Calculated properties

monoclinic lithium aluminium chloride in P2_1/c by r²SCAN -> K/G 1.53, v_l 3.06 km/s, transverse sound velocity 1.81 km/s, average sound velocity 2.00 km/s, θ_Debye 205 K, minimum lattice contribution to the thermal conductivity 0.44 W/m-K
monoclinic AcBa2KO4 in P2/m by r²SCAN -> hole effective mass at 3° from [10−1] 0.44 m_e, hole eff. mass (b direction) 5.5 m_e, hole effective mass at 4° from [101] 6.4 m_e
trigonal F9K3Ni2Sr in P-3m1 by r2SCAN+U -> principal EFG component V_zz at the Sr site -8.94 ×10²¹ V/m², asymmetry parameter of the electric field gradient at Sr 0.00, Sr quadrupolar coupling magnitude 66.0 MHz, highest Sr NQR frequency 11.0 MHz, principal EFG component V_zz at the Ni site 0.109 ×10²¹ V/m², asymmetry parameter of the electric field gradient at Ni 0.00
monoclinic Al5Ga2Sc4 in P2/m by r²SCAN -> elastic shear modulus 58.3 GPa, Young modulus 143 GPa, Poisson's ratio ν 0.22, volumetric mass density 3.70 g/cm3, bulk modulus −V(∂P/∂V) 84.6 GPa, A^U 0.64
monoclinic Cl6NaOsRb in C2 by HSE06 -> theoretical band-gap energy 1.65 eV
triclinic (C4H6O6)(C4H4N2) in P1 by r2SCAN+rVV10 -> electron DOS effective mass 6.2 m_e, effective conduction band density of states (300 K) 3.9e+20 per cm³, gap to the next-higher conduction band 1.28 eV, effective mass of a hole (m*_h) 24 m_e, m_dh* 20 m_e, valence-band effective DOS at 300 K 2.2e+21 per cm³
monoclinic EuFrPS4 in P2_1/m by HSE06 -> theoretical minimum direct band gap 2.10 eV
perovskite thallium nickelate by r2SCAN+U -> O 2p PDOS per atom integrated over occupied states 4.9, occupied O 2p band center relative to the valence band maximum -2.99 eV
cubic NNi6Pd2 in Fm-3m by r²SCAN -> Re ε_r at 633 nm wavelength -9.7, imaginary dielectric function ε_2(633 nm) 23
Na3LaBi2S6 in C2/m by r²SCAN -> average Bader volume of Na 9.6 Å^3, average Bader volume of La 21.1 Å^3, average Bader volume of Bi 21.9 Å^3, average Bader volume of S 33.3 Å^3
LiAgBr2 in P3m1 by r2SCAN+rVV10 shifted to the HSE06 gap -> RI (long-wavelength limit) 1.82, ε_inf 3.31, RI at 589 nm 1.86, double refraction at long wavelengths 0.028, birefringence value (Δn) at λ = 589 nm 0.029, constringence 25
tetragonal Ba2Cu3HoO6 in P4/mmm by HSE06 (remark: 4f levels left out) -> theoretical band-gap energy 2.39 eV
orthorhombic AgAu in Pmma by r²SCAN -> D(E_F) with spin-orbit interaction 0.26 per eV per atom
monoclinic Fe2MnO12P3 in Pm by HSE06 -> theoretical band-gap energy 2.90 eV
trigonal As2HfP2Zr3 in P3m1 by r²SCAN -> average Hf Bader charge 1.75 e, average Zr Bader charge 1.68 e, average As Bader charge -1.50 e, average P Bader charge -1.89 e
orthorhombic Ag7Y2 in Cmcm by r²SCAN -> L* (CIELAB colour) 82, colour parameter a* 0.00, color parameter b* 7, CIE 1976 a,b chroma 7